rVV10 predicts that the (110) aluminium monoxycarbide surface (space group #122) (d<sub>slab</sub> = 4.7 Å) (remark: doubtful: it includes the strain energy of another functional's geometry) has a γ<sub>surf</sub> of 2.14 J/m^2.
r²SCAN gives NiAuSn<sub>6</sub> (space group #12) a ΔH<sub>f</sub> of -0.01 eV atom⁻¹.
HSE gives a (10-10) slab of RhIn<sub>2</sub> (film thickness ~13 Å) a density of states within about 0.2 eV of the Fermi energy of 0.364 states/eV per atom.
N12 gives Zr<sub>2</sub>AuAl<sub>2</sub> (space group #127) a density of states within about 0.4 eV of the Fermi energy of 0.443 states/eV per atom.